DFT results

compound	case	theory	remark	result
As in place of Ge at the interface of TiGe2(010) on Ge(001)	1.24×10¹⁴ per cm²	r²SCAN	the contact is strongly strained; the reference site may not be converged; an idealized interface; this method failed its lab check	energy change on moving the impurity from bulk germanium to the interface -1.22 eV; dopant energy at the interface relative to that in bulk TiGe2 -0.28 eV; energy to move the dopant from the germanium interior to the TiGe2 interior -0.94 eV
Sb substituting for Si at the Si(001)/SiO2 interface (graded model)	0.84×10¹⁴ per cm²	r²SCAN	a nearly equal site gives another shift; an idealized interface; this method failed its lab check	energy change on moving the impurity from bulk silicon to the interface 0.01 eV
Pd/GaN junction, Pd(001) on GaN(0001), with Se_N at the interface	1.42×10¹⁴ per cm²	HSE06	the reference site may not be converged; a lone dopant may differ; an idealized interface; the same calculation in r2SCAN failed its lab check on Si and Ge	dopant energy at the interface relative to that in bulk GaN -2.59 eV
Mg-on-Ga or Mg-on-In substitutional defect at the interface of In0.5Ga0.5P on (001) GaAs	1.56×10¹⁴ per cm²	HSE06	-	dopant energy at the interface relative to that in bulk GaAs -0.17 eV; dopant energy at the interface relative to that in bulk In0.5Ga0.5P -0.16 eV; partition energy in In0.5Ga0.5P relative to GaAs -0.01 eV
chlorine on an interstitial interface site of a NiSi(001) film on Si(001)	1.12×10¹⁴ per cm²	r²SCAN	another sort of site lies lower; the contact is strongly strained; an idealized interface; this method failed its lab check	energy change on moving the impurity from bulk silicon to the interface -2.87 eV; dopant energy at the interface relative to that in bulk NiSi -4.86 eV; energy to move the dopant from the silicon interior to the NiSi interior 1.99 eV
Ge in place of Si at the interface of SiO2 on Si(001), model with a dimer	0.42×10¹⁴ per cm²	r²SCAN	an idealized interface; this method failed its lab check	energy change on moving the impurity from bulk silicon to the interface -0.07 eV; electron potential energy step due to the dopant, SiO2 side minus Si side -0.01 eV
Sn-on-Ga or Sn-on-In substitutional defect at the interface of In0.5Ga0.5P on (001) GaAs	1.56×10¹⁴ per cm²	HSE06	-	dopant energy at the interface relative to that in bulk GaAs -0.06 eV; dopant energy at the interface relative to that in bulk In0.5Ga0.5P -0.12 eV; partition energy in In0.5Ga0.5P relative to GaAs 0.06 eV
Ga substituting for Si at the NiSi(212)/Si(001) interface	1.69×10¹⁴ per cm²	HSE06	the contact is strongly strained; this method puts another site lower; an idealized interface; the same calculation in r2SCAN failed its lab check	energy change on moving the impurity from bulk silicon to the interface -1.21 eV; dopant energy at the interface relative to that in bulk NiSi -0.26 eV; energy to move the dopant from the silicon interior to the NiSi interior -0.94 eV
Be_Ga substitutional defect at the HfN(111)/GaN(0001) heterointerface	2.85×10¹⁴ per cm²	r²SCAN	another sort of site lies lower; the reference site may not be converged; a lone dopant may differ; an idealized interface; this method failed its lab check on Si and Ge	dopant energy at the interface relative to that in bulk GaN -1.25 eV
tin substituting for gallium at the Pd(001)/GaAs(001) interface	1.56×10¹⁴ per cm²	r²SCAN	the reference site may not be converged; a lone dopant may differ; an idealized interface; this method failed its lab check on Si and Ge	dopant energy at the interface relative to that in bulk GaAs -1.32 eV
substitutional Sn on the Ge site at the GaAs/Ge(110) interface	1.46×10¹⁴ per cm²	HSE06	-	energy change on moving the impurity from bulk germanium to the interface -0.09 eV; shift in band alignment of GaAs with respect to germanium 0.01 eV
Pt/GaN junction, Pt(001) on GaN(0001), with P_N at the interface	1.42×10¹⁴ per cm²	HSE06	a lone dopant may differ; an idealized interface; the same calculation in r2SCAN failed its lab check on Si and Ge	dopant energy at the interface relative to that in bulk GaN -2.56 eV